TiGeAs (I4mm)
functional: HSE06
stiffness matrix element C13: 55.36 GPa
stiffness matrix element C33: 228.5 GPa
stiffness matrix element C44: 136.2 GPa
Poisson's ratio (Voigt–Reuss–Hill average): 0.138
polycrystalline longitudinal sound velocity: 6.308 km/s
transverse sound velocity vt of the polycrystalline aggregate: 4.088 km/s

Al3InSb4 (R3m)
functional: PET-MAD-S 1.6+D3(BJ) (machine-learned potential)
mean atomic volume: 30.3 A^3/atom

In2SSeTe (Cm)
functional: PBEsol
remark: doubtful: the gap is so narrow that the bands may be inverted
directionally averaged hole effective mass (harmonic mean): 0.619 mₑ

AuAgTa10 (C2/m)
functional: LDA
density of states N(E) averaged over approximately EF ± 0.4 eV: 0.936 states/eV per atom

GeSiC (P3m1)
functional: PET-OMat-S (machine-learned potential)
mean atomic volume: 14.3 A^3/atom

Si6SnC2Ge3 (Fmm2)
functional: HSE12s
polycrystalline longitudinal sound velocity: 6.856 km/s
transverse sound velocity vt of the polycrystalline aggregate: 3.993 km/s
Debye temperature derived from elastic moduli: 499.1 K

Na7LiO4 (P-43m)
functional: PBEsol
calculated density: 2.381 g/cm^3
average nearest-neighbor distance: 2.333 angstrom
cell length a: 5.448 angstrom
average distance d_avg from Li to the 4 nearest atoms: 2.281 angstrom
average distance d_avg from Na to the 4 nearest atoms: 2.371 angstrom

MnMgC2O6 (R-3)
functional: rVV10+U+SOC
total magnetic moment per atom: 0.50 μ_B/atom